Tl2Mn(H2P2O7)2(O2) (space group C2/m, monoclinic) by r²SCAN+U => density 3.92 g/cm³, energy relative to competing phases 88 meV atom⁻¹, total DOS at the Fermi energy 0.15 per eV per atom